Simulation summary

At the ωB97M-V/SMD//B3LYP-D4 level, Zn(OH)(H2O)2-SH in an aqueous medium (reactant, before attack at the bond written as a dash) shows a Zn-S Wiberg bond order (bond to the leaving group) of 0.38, an IAO charge on the central Zn atom of 1.46 e, an IAO-derived partial atomic charge on the S being displaced of -0.83 e, a highest occupied molecular orbital (HOMO) energy of -8.790 eV and a LUMO energy level (E_LUMO, potentially a diffuse state) of 0.650 eV.